r2SCAN meta-GGA gives a Ga atom (bonded to 4 O and 1 H; to 4 O without the defect; 1.79 Å from the defect) at an O vacancy holding one H (charge -1; as H on metal; the missing O was bonded to 2 Ga and 1 Zn; nearest metals Ga at 1.6 Å, Ga at 1.6 Å, Zn at 2.3 Å, Ga at 2.9 Å and Ga at 3.1 Å) in amorphous gallium zinc oxide with an atomic Ga:Zn ratio of 5:1 (remark: not checked against measurements; a learned potential made the glass; metals trap two of the electrons; without the cell's charged background, about 0.2 eV higher per unit of positive charge; with the core hole its sign may differ) an initial-state Ga 1s binding-energy shift (relative to its element's mean in the defect-free film) of 0.08 eV and an initial-state Ga 1s binding-energy shift (relative to the same atom without the defect) of -0.10 eV.